First-principles data

## Q³ α-cristobalite SiO₂(101) surface (4.9 SiOH nm⁻²), band of the bend of OH bonded to Zn (one mode per cell) at the reacting site before the step Zn-O-H* + HfCl4 → Zn-O-HfCl3* + HCl (earlier: ZnMe2 binds at O-H and loses Me as CH4, then H2O replaces the grafted group's Me with OH, releasing CH4), 1.6 nm² cell
rev-vdW-DF2 results
remark: not checked against measurements
surface-normal component of the infrared intensity per cell: 18 km/mol